Simulation summary

As measured, CaO (Fm-3m) has a thermal conductivity of 14 W/(m K) (ceramic, pore-free). rock-salt CaO in Fm-3m was studied in Boltzmann equation in r2SCAN, where its off-diagonal share of the lattice thermal conductivity at room temperature from r2SCAN Boltzmann transport equals 1.00 %, its ratio of κ_L in the most conductive direction to that in the least conductive at room temperature (Boltzmann transport, r²SCAN) equals 1.00, its smallest principal value of the lattice thermal conductivity tensor at room temperature from the Boltzmann transport equation with r²SCAN equals 28.29 W/m-K, its average phonon linewidth-to-frequency ratio at room temperature from the Boltzmann transport equation with r2SCAN equals 1.50 % and its mean phonon thermal conductivity at room temperature calculated with the r2SCAN functional equals 28.29 W/m-K.